A Ga atom (neighbours O at 1.90, 1.91, 1.95 and 2.04 Å; H at 1.58 Å; nearest metal Ga at 2.81 Å; 1.58 Å from the defect) at interstitial H (charge -1; as H on metal; nearest metals Ga at 1.6 Å, Zn at 2.0 Å, Zn at 2.4 Å, Ga at 3.1 Å and Zn at 3.1 Å) in a-InGaZnO4 obtained at a quenching rate of 3 K ps⁻¹ was studied in LAK ΔSCF on r2SCAN geometries (remark: not checked against measurements; a learned potential made the glass; usually not the lowest form at this charge; without the cell's charged background, about 0.2 eV higher per unit of positive charge), where its Ga 2p XPS binding energy shift vs. the mean over Ga atoms in the defect-free film equals -0.38 eV.